First-principles data

The (001) surface of tetragonal CsO2 (I4/mmm) (17.9 Å film) was studied in GGA-PBEsol, where its density of electronic states g(E) within roughly 0.2 eV on either side of the Fermi level equals 2.254 states/eV per atom.
Within r2SCAN meta-GGA, the La4AuAg2Ga(10-10) surface (R-3m) (7.6 Å thin film) is found to have a workfunction of 2.91 eV.
Within PBEsol+D3(BJ), the ordered Cd0.8Hg0.2Se0.4Te0.6(010) surface (R3m) (4.5 Å thin film) is found to have a calculated Eg of 2.05 eV.
A neutral Ti-site vacancy (V_Ti) (site 3 of 3) in Ti5Ga2N3 (R-3m) (40-atom cell, chemical potentials of the pure elements) was studied in GGA-PBEsol, where its formation energy E_f equals 3.29 eV.